Calculated properties

NbOFCl monolayer, NbOI₂ structure type, alternately Cl- and F-bridged, dimerized across Cl, paraelectric reference structure, own optimized lattice constants by DFT-PBEsol (remark: not checked against measurements) => relative energy vs. the polar state 11.43 meV per 8-atom cell
SiI3N(C(CH3)(NCH3))(CH3) adsorbed on Co/Si-terminated CoSi2(110) by RPBE//rev-vdW-DF2 (remark: the same calculation in rev-vdW-DF2 missed its lab check; a lower, chelated state may have been missed; some starts fell apart, so it may be short-lived) => adsorption energy, with more negative values meaning stronger binding 1.33 eV, formation energy against CH₄(g), NH₃(g), SiH₄(g), HI(g) and H₂(g) 4.64 eV
the aqueous cleavage of the Si-O bond of Si(OH)2-O in the ring Si(OH)2O(Si(OH)2O)2 (a cluster model of strained SiO2) by HF2⁻, 3 further explicit waters, etchant at 1 mol/L, associative path by ωB97M-V/SMD//B3LYP-D4 (remark: this method missed its lab check) => ΔG(INT) vs. separated reactants (adduct, 25 °C) 9.7 kJ/mol
amorphous-phase In₂O₃, In atom (bonded to 5 O; 3.43 Å from the defect) at interstitial H (charge -1; as H on metal; nearest metals In at 1.9 Å, In at 2.7 Å, In at 2.9 Å, In at 3.1 Å and In at 3.2 Å) by DFT-r2SCAN (remark: not checked against measurements; a learned potential made the glass; usually not the lowest form at this charge; without the cell's charged background, about 0.2 eV higher per unit of positive charge; with the core hole its sign may differ) => In 1s BE shift (initial state only) vs. mean In BE of the defect-free film 0.11 eV, In 1s BE shift (initial state only, same atom, defective minus pristine) 0.03 eV
adsorbed Re monomer on the clean (001) surface of beta-Mo₂N by RPBE (remark: the same calculation in r2SCAN+rVV10 missed its lab check on barriers; the adatom is metastable, as it's lower once it enters or rearranges the surface; functionals disagree on its spin) => minimum activation energy for surface diffusion by hopping 1.038 eV
β-Ga2O3 [C2/m], Fe on Ga's site next to Sn on Ga's site, charge +1, spin 5/2, on the Ga site with 6 O at a mean 2.00 Å and the Ga site with 6 O at a mean 2.00 Å, about C1 symmetry, nucleus: Ga with 4 O at 1.83 to 1.86 Å, 3.26 Å from the atom with the most spin by DD-PBE0 on HSE06 geometries (remark: the isotropic part lacks core polarization) => A_iso(⁶⁹Ga) 4.76 MHz, ⁶⁹Ga anisotropic hyperfine parameter b (A∥ = a + 2b) 0.78 MHz
GaSb [F4̄3m, no. 216], S on Sb's site at the Sb core of the 90° Shockley partial, Burgers vector 1/6⟨112⟩, line along ⟨110⟩, glide plane (111), core structure: glide set, with the double-period reconstruction, one defect per 17.3 Å of line by DFT-r2SCAN => shortest interatomic distance to S at the core in charge state -1 2.37 angstrom, Löwdin atomic charge of S at the dislocation core (defect charge state -1) -0.19 e, core-centre distance of the minimum-energy site, charge -1 3.9 angstrom, percentage excess in Voronoi volume, in the pristine core, at its preferred site in charge state -1 -2.3 %
InGaZnO4 (R3m) with Br on 2.78% of the O sites (1.4×10²¹ cm⁻³), crystal with Ga and Zn in separate layers, periodic array of neutral dopants, site beside 1 Ga and 3 Zn, at the undoped r2SCAN lattice, site symmetry m, no spin-orbit coupling by TASK on r2SCAN geometries (remark: not checked against measurements) => penetration of the Fermi level into the conduction band of the impurity-free host with as many electrons in a uniform positive background 1.262 eV
vapor-phase protolysis RhCp(CO)2 + CH₃CH₂OH → Rh(CH₃CH₂O)(CO)₂ + C5H6 by ωB97M-V//ωB97X-D3(BJ) => Eckart tunnelling correction κ for the highest-energy TS at 100 °C 1, Eckart tunnelling correction κ for the highest-energy TS at 200 °C 1, Eckart tunnelling correction κ for the highest-energy TS at 300 °C 1, Eckart tunnelling correction κ for the highest-energy TS at 400 °C 1
Al₂Au [Fm3̄m, no. 225], interstitial He atom, in a 1 bar helium atmosphere, barring compound formation by PBEsol on rescaled r2SCAN geometries (remark: not checked against measurements) => base-10 logarithm of the solid solubility of helium at 100 °C in atoms per matrix atom -19.9, base-10 logarithm of the solid solubility of helium at 400 °C in atoms per matrix atom -14.0, base-10 logarithm of the solid solubility of helium at 800 °C in atoms per matrix atom -11.2
amorphous phase of In-Ga-Zn-O with 1:2:1 cation stoichiometry, Zn atom (bonded to 4 O; 3.95 Å from the defect) at interstitial H (charge -1; as H on metal; nearest metals In at 1.7 Å, Ga at 1.8 Å, Ga at 2.5 Å, Zn at 3.1 Å and Ga at 3.4 Å) by LAK on r2SCAN geometries (remark: such values missed their lab check; a learned potential made the glass; usually not the lowest form at this charge; includes a lasting rearrangement of the glass) => ⁶⁷Zn quadrupole coupling constant (C_Q) -23.1 MHz
NTa [P6̄2m, no. 189], Br interstitial migration, kick-out configuration with Br in place of N at the energy minimum, taken at the highest saddle for 3D migration, with 5 Ta and 4 N around Br and host N away from the lattice positions by DFT-r2SCAN (remark: rough, from a coarse k-mesh) => Ω_rel 26.8 Å³
Pd [Fm3̄m, no. 225], I interstitial migration by r2SCAN+rVV10 + harmonic transition-state theory on rescaled r2SCAN geometries and vibrations (remark: not checked against measurements; run without spin, though r2SCAN would give the crystal moments; the small cell strains the interstitial, raising its energy; the small cell strains the saddle, raising its energy; one saddle of the network is mostly a move of host atoms, with an assumed prefactor; most of the impurity would be trapped at vacancies, so a measured diffusivity would be lower) => base-10 logarithm of the diffusivity D (m²/s) at 100 °C -13.4, base-10 logarithm of the diffusivity D (m²/s) at 400 °C -10.1, base-10 logarithm of the diffusivity D (m²/s) at 800 °C -8.7, apparent activation energy of the diffusion coefficient at 400 °C 0.54 eV, log10 of the diffusion pre-exponential factor D_0 (m²/s) at 400 °C -6.1
product complex of the gas-phase protolysis YCp3 + HI → YCp2I + CpH, spin multiplicity 1 by PBE0-D3(BJ)//ωB97X-D3(BJ) (remark: not checked against measurements) => enthalpy at 298 K with respect to the infinitely separated reactants -112.4 kJ/mol
the reaction AlH2F* → AlH2* + F* on Al-terminated D023-ZrAl3(110) by rev-vdW-DF2 => length of the breaking Al-F bond in the transition state 3.18 angstrom, imaginary frequency of the transition state (magnitude, rigid slab) 73 cm^-1, q_ads(TS), net Bader charge -1.47 e, zero-point vibrational energy correction to the forward reaction barrier -0.02 eV
a-InGaZnO₄ (cooling rate 3 K/ps), O atom (bonded to 1 Ga and 2 Zn; 2.83 Å from the defect) at an O vacancy holding one H (charge -1; as H on metal; the missing O was bonded to 2 Ga and 2 Zn; nearest metals Ga at 1.6 Å, Zn at 1.7 Å, Zn at 2.0 Å, Ga at 2.5 Å and Zn at 3.4 Å) by LAK on r2SCAN geometries (remark: such values missed their lab check; a learned potential made the glass; it may ionize in a larger cell; metals trap two of the electrons, and in HSE06 such forms are almost never as stable as charge +1) => ¹⁷O QCC (C_Q) 4.27 MHz